DFT results

formula; symmetry; case; method; result
rhombohedral Co3Sb2Sc2; R3m, #160; -; DFT (PBE); energy of formation -0.53 eV per atom
tetragonal Al2Nb; I41/amd, #141; -; DFT (r2SCAN); net moment 0.00 μB per atom
RbCaH3; Pm-3m; -; G0W0 from r2SCAN; calculated excess of the least direct gap over the band gap by G0W0, before the exciton 0.01 eV
Mn7O8(AsO4); P-4m2; -; DFT (r2SCAN); volume 11.4 Å³ per atom
Te3O8; C2; -; r2SCAN+rVV10; net moment 0.00 μB per atom
Ag5Au3Hg4P8; Pmm2; -; r2SCAN+rVV10; net moment 0.00 μB per atom
rhombohedral AuCs3S2; R-3c, #167; -; DFT (r2SCAN); net moment 0.00 μB per atom
cubic BaCs4O12U3; Im-3, #204; -; Slack's formula on r2SCAN's elastic constants; lattice thermal conductivity at 300 K by Slack's formula 5.4 W/(m K)
orthorhombic K2NaO6Os; Fmm2, #42; -; DFT (r2SCAN); calculated band gap 1.23 eV
orthorhombic AsCs2LiO4; Cmc21, #36; -; DD-r2SCANH with spin-orbit coupling; excess of the least direct gap over the band gap by DD-r2SCANH 0.01 eV
double perovskite Ba2CoO6W; -; -; r2SCAN+U; bulk modulus 141 GPa
BaMnBiF; P4/nmm; -; r2SCAN+rVV10; energy of formation -1.98 eV per atom
monoclinic AgF4V; P21/c, #14; -; r2SCAN+U; net moment 0.33 μB per atom
monoclinic terbium disulfide (TbS2); P21/c, #14; -; DFT (r2SCAN); energy of formation -2.02 eV per atom
monoclinic F12Mn2V3; C2, #5; -; r2SCAN+U; calculated least direct gap 0.06 eV
orthorhombic AsCr2O8Ti; Imm2, #44; -; DFT (r2SCAN); energy of formation -2.27 eV per atom
tetragonal Co2CsF7; I4/mcm, #140; -; r2SCAN+U; "largest atomic moment 3.09 μB; magnetisation 0.00 T; lead of parallel spins over the best other order -134 meV per magnetic atom"
triclinic Co3F10; P-1, #2; -; r2SCAN+U; net moment 0.23 μB per atom
Gd4Mg3Au9; Pm-3m; -; DFT (PBE); "density 12.05 g/cm³; energy above competing phases 33 meV/atom; cohesive energy 3.65 eV/atom; states at Fermi level 0.61 per eV per atom"
rhombohedral F7SnTl; R3, #146; -; optB86b-vdW; volume 14.1 Å³ per atom
rhombohedral Ba2Se3Tl2; R-3m, #166; -; r2SCAN+rVV10; bulk modulus 31 GPa
K2PoO3; Cm; -; hybrid DFT (HSE06); volume 19.7 Å³ per atom
monoclinic strontium zinc tungstate (Sr2ZnWO6); P21/c, #14; -; DFT (PBE); "density 6.71 g/cm³; energy above competing phases 14 meV/atom; cohesive energy 5.60 eV/atom"
cubic wolfram (W); Im-3m, #229; treated as non-magnetic; DFT (r2SCAN); energy of formation 0.00 eV per atom